Calculated properties

compound; symmetry; case; functional; remark; result
MoVS2Se2; P-6m2; Bi substituting for Mo, 1 in 4; AM05; -; "density of states N(E) averaged over approximately EF ± 0.4 eV 0.650 states/eV per atom; spin polarisation of the electronic states near the Fermi level -13.29 %; net spin magnetic moment per cell 2.583 Bohr magnetons; largest local magnetic moment (spin contribution) 0.591 Bohr magnetons"
Sn2InPd8; #71; -; HSE06; -; density of states N(E) averaged over approximately EF ± 0.4 eV 0.249 states/eV per atom
MnNi6Ga; P4/mmm; Cr substituting for Mn, 1 in 4; PBEsol; -; "density of states N(E) averaged over approximately EF ± 0.4 eV 1.088 states/eV per atom; spin polarisation of the electronic states near the Fermi level 11.45 %; net spin magnetic moment per cell 14.67 Bohr magnetons; largest local magnetic moment (spin contribution) 3.038 Bohr magnetons"
ScLa2; #155; -; PBEsol; -; density of states N(E) averaged over approximately EF ± 0.4 eV 1.600 states/eV per atom
Bi2VZr3Hf3; #157; -; PBEsol; doubtful: the average over energy may be far from the value at the Fermi level itself, and can even change the other way; density of states N(E) averaged over approximately EF ± 0.4 eV 0.799 states/eV per atom
NbMoCoAl9; P312; -; r2SCAN; -; density of states N(E) averaged over approximately EF ± 0.4 eV 0.587 states/eV per atom
Mg3Hf2; R-3m; -; PBEsol; -; density of states N(E) averaged over approximately EF ± 0.4 eV 0.653 states/eV per atom
Au9MnMg2; #123; neutral Au-on-Mg antisite defect (AuMg), 24-atom cell; PBEsol; -; "density of states N(E) averaged over approximately EF ± 0.4 eV 0.356 states/eV per atom; spin polarisation of the electronic states near the Fermi level -18.73 %; net spin magnetic moment per cell 8.856 Bohr magnetons; largest local magnetic moment (spin contribution) 4.189 Bohr magnetons"
Y6Bi2Sb3Te; P-1; W substituting for Sb (site 1 of 2), 1 in 9; BEEF-vdW; -; density of states N(E) averaged over approximately EF ± 0.4 eV 0.319 states/eV per atom
Mg2CrMn3S8; R-3m; -; r2SCAN; -; "density of states N(E) averaged over approximately EF ± 0.4 eV 0.365 states/eV per atom; spin polarisation of the electronic states near the Fermi level 76.36 %; largest local magnetic moment (spin contribution) 3.732 Bohr magnetons"
Y2CoAl; P4/mmm; -; BEEF-vdW; -; "density of states N(E) averaged over approximately EF ± 0.4 eV 0.584 states/eV per atom; spin polarisation of the electronic states near the Fermi level 8.89 %; largest local magnetic moment (spin contribution) 1.152 Bohr magnetons"
Y3Pt4Ge4; C2/m; -; r2SCAN; -; density of states N(E) averaged over approximately EF ± 0.4 eV 0.364 states/eV per atom
Cu4Ni3Co; #99; neutral Ni-on-Co antisite defect (NiCo), 32-atom cell; PBEsol; -; "density of states N(E) averaged over approximately EF ± 0.4 eV 0.913 states/eV per atom; spin polarisation of the electronic states near the Fermi level -48.73 %; net spin magnetic moment per cell 10.47 Bohr magnetons; largest local magnetic moment (spin contribution) 1.697 Bohr magnetons"
AgCu2MnSe4; I-42m; Pb substituting for Ag, 1 in 4; r2SCAN; -; "density of states N(E) averaged over approximately EF ± 0.4 eV 0.499 states/eV per atom; spin polarisation of the electronic states near the Fermi level 43.21 %; net spin magnetic moment per cell 9.926 Bohr magnetons; largest local magnetic moment (spin contribution) 3.604 Bohr magnetons"
AlZn2Ca5; #69; -; HSE06; -; density of states N(E) averaged over approximately EF ± 0.4 eV 0.601 states/eV per atom
Mg4Zn3; R-3; neutral Zn vacancy, 28-atom cell; HISS; -; density of states N(E) averaged over approximately EF ± 0.4 eV 0.262 states/eV per atom